First-principles data

tetragonal LaPdAs [I41md, no. 109] by MACE-MPA-0 (machine-learned potential) → lowest optical phonon frequency at Γ (imaginary shown as negative) 38.08 cm-1
orthorhombic NbCo2Al6 [Fmmm, no. 69] by DFT-PBEsol → enthalpy of formation -0.3 eV atom⁻¹
Y2Cu2In [P4/mbm], +2.4% uniaxial strain along [110] by DFT-HSE06 → calculated VBM–CBM gap 0.0 eV
trigonal KRuAlH6 [P312, no. 149] by DFT-HSE06 → mass per unit volume 2.812 g/cm³, mean NN distance 1.802 angstrom, lattice parameter a 4.436 angstrom, c 6.002 angstrom, ⟨d⟩ from the Ru site to its 6 NNs 1.693 angstrom